Simulation summary

The (001) face of SnLa₂BaO₆ in P2₁/c, monoclinic (d_slab = 17.4 Å) was studied in SevenNet-0 (machine-learned potential), where its surface energy σ equals 1.0 J/m2. Within PET-OMat-S (machine-learned potential), the (110) face of RuV₂Ta in F-43m, cubic (d_slab = 8.6 Å) is found to have a surface energy σ of 2.5 J/m2. Within DFT-PBEsol, the (10-10) face of NiMn₅ in P-62m, hexagonal (d_slab = 3.7 Å) is found to have a surface energy σ of 3.7 J/m2. Within BEEF-vdW, the (110) face of Al₅ZnCo₄ in P4/mmm, tetragonal (d_slab = 4.0 Å) (remark: doubtful: it includes the strain energy of another functional's geometry) is found to have a surface energy σ of 1.9 J/m2. The (11-20) face of CdPb₃S₂Se₂ in R-3m, rhombohedral (d_slab = 10.4 Å) was studied in SCAN+rVV10 (remark: doubtful: it includes the strain energy of another functional's geometry), where its surface energy σ equals 0.5 J/m2. Within rMS-RPBEl, the (111) face of Fe (elemental iron) in Fm-3m, cubic (d_slab = 5.9 Å) (remark: doubtful) is found to have a surface energy σ of 2.4 J/m2. Experiment gives Fe (phase not stated) a mean surface energy of 1.95 J/m² (solid-vapor surface). The (010) surface of RuB in Immm (9.8 Å film) was studied in DFT-HSE06 (remark: doubtful: it includes the strain energy of another functional's geometry), where its surface energy σ equals 3.4 J/m2. The (11-20) face of ScSe (scandium monoselenide) in P-6m2, hexagonal (d_slab = 12.6 Å) was studied in r2SCAN+rVV10, where its surface energy σ equals 1.0 J/m2.